| Formula | Symmetry | Theory | Remark | Result |
|---|---|---|---|---|
| VW6O12 | P1, No. 1 | Boltzmann equation in r2SCAN | without scattering by spins | max/min LTC anisotropy at 300 K (DFT-r2SCAN + BTE) 1.54; lowest directional κ_L at 300 K (r2SCAN, phonon BTE) 7.61 W/(m K); directionally averaged lattice thermal conductivity κ_L at 300 K from the r2SCAN phonon BTE 9.07 W/(m K); mean phonon thermal conductivity κ_ph at 300 K and 50 nm grain size calculated with the r2SCAN functional 3 W/(m K) |
| Hg2BiI | I-42d, No. 122 | r2SCAN+rVV10 | - | ΔE_f 0.0 eV per atom |